| Crystal | Method | Result |
|---|---|---|
| CH3CHO on Al-terminated NiAl(100) | rev-vdW-DF2 | ΔE_ZPE,ads 0.05 eV; net QTAIM charge on the adsorbate -1.64 e; change in work function due to adsorption of one adsorbate per 1.0 nm² -0.25 eV; highest harmonic vibrational frequency of the adsorbate 2991 cm^-1 |
| AlCl3 adsorbed on Al/Cu-terminated η2-CuAl(001) (axes b < c < a) | rev-vdW-DF2 | ΔE_ZPE,ads 0.01 eV; net QTAIM charge on the adsorbate -0.47 e; change in work function due to adsorption of one adsorbate per 1.23 nm² 0.66 eV; highest harmonic vibrational frequency of the adsorbate 514 cm^-1 |